DFT results

- isolated Sc⁰–As⁰ atom pair, lowest electronic state found, relative to the separated-atom limit: scalar-relativistic MP2 (remark: not checked against measurements) interaction energy at a separation of 0.6 Å 677.8 eV, interaction energy at a separation of 0.7 Å 410.1 eV, interaction energy at a separation of 0.8 Å 262.3 eV, interaction energy at a separation of 0.9 Å 170.6 eV, interaction energy at a separation of 1 Å 110.7 eV, interaction energy at a separation of 1.1 Å 71.82 eV
- isolated Cr⁰–Br⁰ atom pair, lowest electronic state found, relative to the separated-atom limit: scalar-relativistic r2SCAN (remark: not checked against measurements) interaction energy at a separation of 0.6 Å 785.3 eV, interaction energy at a separation of 0.7 Å 476.1 eV, interaction energy at a separation of 0.8 Å 294.4 eV, interaction energy at a separation of 0.9 Å 182.6 eV, interaction energy at a separation of 1 Å 115.2 eV, interaction energy at a separation of 1.1 Å 73.94 eV
- isolated Na⁰–W⁰ atom pair, lowest electronic state found, relative to the separated-atom limit: scalar-relativistic MP2 (remark: not checked against measurements; lacks spin-orbit coupling, which matters here) interaction energy at a separation of 0.9 Å 142.6 eV, interaction energy at a separation of 1 Å 94.39 eV, interaction energy at a separation of 1.1 Å 62.83 eV, interaction energy at a separation of 1.2 Å 41.67 eV, interaction energy at a separation of 1.3 Å 27.90 eV, interaction energy at a separation of 1.4 Å 19.02 eV
- an isolated pair of neutral Ge and Y atoms, lowest electronic state found, relative to the separate atoms: scalar-relativistic MP2 (remark: not checked against measurements) interaction energy at a separation of 0.4 Å 3759.8 eV, interaction energy at a separation of 0.45 Å 2681.0 eV, interaction energy at a separation of 0.5 Å 1977.8 eV, interaction energy at a separation of 0.6 Å 1088.6 eV, interaction energy at a separation of 0.7 Å 605.9 eV, interaction energy at a separation of 0.8 Å 361.8 eV
- an isolated pair of neutral Ne and Sc atoms, lowest electronic state found, relative to the separate atoms: scalar-relativistic PBE0 (remark: not checked against measurements) interaction energy at a separation of 0.4 Å 965.4 eV, interaction energy at a separation of 0.45 Å 710.9 eV, interaction energy at a separation of 0.5 Å 518.3 eV, interaction energy at a separation of 0.6 Å 284.0 eV, interaction energy at a separation of 0.7 Å 166.5 eV, interaction energy at a separation of 0.8 Å 104.7 eV
- isolated Pd⁰–Hf⁰ atom pair, lowest electronic state found, relative to the separated-atom limit: scalar-relativistic LDA (remark: not checked against measurements) interaction energy at a separation of 0.35 Å 10925.7 eV, interaction energy at a separation of 0.4 Å 7461.1 eV, interaction energy at a separation of 0.45 Å 5174.1 eV, interaction energy at a separation of 0.5 Å 3631.4 eV, interaction energy at a separation of 0.6 Å 1929.0 eV, interaction energy at a separation of 0.7 Å 1093.0 eV
- an isolated pair of neutral Cu and As atoms, lowest electronic state found, relative to the separate atoms: scalar-relativistic Hartree-Fock (remark: not checked against measurements) interaction energy at a separation of 0.25 Å 9800.5 eV, interaction energy at a separation of 0.3 Å 6451.9 eV, interaction energy at a separation of 0.35 Å 4292.1 eV, interaction energy at a separation of 0.4 Å 2912.3 eV, interaction energy at a separation of 0.45 Å 2056.4 eV, interaction energy at a separation of 0.5 Å 1505.2 eV
- isolated Na⁰–Cl⁰ atom pair, lowest electronic state found, relative to the separated-atom limit: scalar-relativistic CCSD(T) (remark: not checked against measurements) interaction energy at a separation of 0.125 Å 9580.2 eV, interaction energy at a separation of 0.15 Å 7051.3 eV, interaction energy at a separation of 0.2 Å 4133.2 eV, interaction energy at a separation of 0.25 Å 2596.6 eV, interaction energy at a separation of 0.3 Å 1733.4 eV, interaction energy at a separation of 0.35 Å 1223.0 eV